crystal; symmetry; functional; result
Li₅O₁₀Ta₃; P1̄; HSE; "calculated least direct gap 5.50 eV; calculated band gap with spin-orbit coupling 5.49 eV"
In₂O₃Rb₂; R32; r²SCAN+rVV10; calculated least direct gap 1.75 eV